Computed values

Task: estimate the LDA result for ScAsO₃ in R3m, #160.
Answer: static dielectric constant ε0 9.7

Q: What does PBEsol give for InGa5AlP7 in R3m (remark: doubtful)?
A: The static dielectric constant ε0 is 12.6.

Q: What does r2SCAN+D3(BJ)-ATM give for Sc₂MgSiN₄ in I4̄2m, #121?
A: The static dielectric constant ε0 is 10.8.

Task: estimate the PBEsol result for ordered AlP₀.₄Sb₀.₆ in Imm2, #44 (remark: doubtful).
Answer: static dielectric constant ε0 12.6